r2SCAN meta-GGA predicts that a Zr2TiAl3(10-10) slab (P6_3/mmc) (film thickness 14.0 Å) has a surface energy of 1.73 J/m².
r2SCAN meta-GGA gives a BaPbHgO2Br2(010) slab (Cm) (film thickness 6.2 Å) a surface energy of 0.41 J/m².
DFT (PBEsol) gives a (100) film of LaNiCuSi2 (about 8 Å thick, orientation given in the ordered crystal's axes, with zinc in place of the outermost copper) a mean distance to the nearest neighbour of 2.491 Å, a height between the outermost atoms of 6.278 Å and a distance from a replaced site to the nearest atom of the rest of the film of 2.406 Å.
PBEsol+DMFT predicts that Sc2Ti2CBi2 (I4/mmm) has a largest lasting moment of a d shell in the paramagnet of 0.232 μB, a largest instantaneous moment of a d shell of 1.631 μB and a mass enhancement of the quasiparticles of 1.134.
DFT (PBEsol) predicts that a V2CoNi2Si4(11-20) slab (P3m1) (film thickness 3.8 Å) has a net moment of 0.50 μB per atom.
DFT (PBEsol) predicts that the point defect B_i^{×} in Zr3TiMoC5 (Cm) (30 atoms/cell) has a largest shift of a host atom of 0.253 Å.
r2SCAN meta-GGA predicts that In5GaP4As2 (P3m1) has a lattice constant a of 4.162 Å and a lattice constant c of 20.55 Å.
AM05 gives a neutral Se-on-Te antisite (next to 2 Mg and 2 Zn) in MgZn3SeTe3 (Cm) (32-atom cell, from the pure elements) (remark: doubtful: it includes the strain energy of another functional's geometry) a defect formation energy of -0.93 eV.